Simulation summary

Task: estimate the PBEsol result for MgCd3S3Te (R3m).
Answer: bulk modulus B_0 53 GPa

Q: What does MACE-MPA-0 (machine-learned potential) give for CrCoO3 (R-3)?
A: The bulk modulus B_0 is 162 GPa.

Task: estimate the MACE-MPA-0+D3(BJ) (machine-learned potential) result for Tl3Ga3SeS2Te3 (P1).
Answer: bulk modulus B_0 28 GPa

Q: What does PET-MAD-S 1.6 (machine-learned potential) give for Ta2ZrCN2 (P3m1)?
A: The bulk modulus B_0 is 233 GPa.

Task: estimate the HSE06 result for LaAu2Al (R-3m).
Answer: bulk modulus B_0 87 GPa

Task: estimate the PET-MAD-S 1.6 (machine-learned potential) result for Zn3RuCa2 (R-3m).
Answer: bulk modulus B_0 74 GPa

Task: estimate the PBEsol result for GaCsPH (P3m1).
Answer: bulk modulus B_0 39 GPa

Task: estimate the MACE-MPA-0 (machine-learned potential) result for Zr3N (R-3c).
Answer: bulk modulus B_0 135 GPa

Q: What does MACE-MPA-0 (machine-learned potential) give for ScPt2Zn (I4/mmm)?
A: The bulk modulus B_0 is 165 GPa.

Task: estimate the PET-OMAD-S (machine-learned potential) result for InZnAgTi (P4mm).
Answer: bulk modulus B_0 101 GPa

Task: estimate the HSE06 result for RbCdAsBr3Cl3 (P1).
Answer: bulk modulus B_0 14 GPa

Task: estimate the PET-MAD-S 1.6 (machine-learned potential) result for Al3Ta5ZrC3 (Cm).
Answer: bulk modulus B_0 151 GPa